HfSSe, neutral Hf vacancy (V_{Hf}) (next to 4 S and 2 Se) in a sheet, 27-atom supercell, elemental reference states / DFT (LDA) (remark: doubtful: it includes the strain energy of another functional's geometry) / formation energy 6.7 eV
SSeTi in P3m1, ultrathin sheet, 4-layer-thick film / PBE+D3(BJ) / density of states within about 0.2 eV of the Fermi level 0.244 states/eV per atom
CGa₂S in R3m, neutral Ga vacancy (V_{Ga}) (4-fold site), supercell of 28 atoms / DFT (PBEsol) / largest shift of a host atom 0.344 Å
BiAs3Al4O12 in R3m / DFT (PBE) / hole mass (harmonic mean over directions) 1.465 m_e / energy of mixing from BiAlO3 and AsAlO3 in the R3m structure 11.73 meV/atom